| crystal | symmetry | functional | result |
|---|---|---|---|
| MgMn2As2 | P-3m1 | DFT-r2SCAN | maximum local magnetic moment 4.00 μB |
| chalcopyrite CdSiAs2 | I-42d | a calculation of effective masses (r2SCAN on HSE06's structure, without spin-orbit coupling) | average effective mass of holes 0.30 m₀; m*_DOS,e 0.08 m₀; minimum directional electron effective mass 0.08 m₀; m*e along the heaviest axis 0.09 m₀; splitting between the lowest and next conduction bands at the conduction band minimum 0.38 eV; hole density-of-states effective mass 0.32 m₀ |
| LuBeAlC2 | P3m1 | r2SCAN+rVV10, averaged at 300 K | average effective mass of holes 0.53 m₀ |
| tetragonal Li₁₀Sc₃TeBr₁₇ | I4̄c2 | DFT-r2SCAN | average volume per atom 25.1 Å3/atom |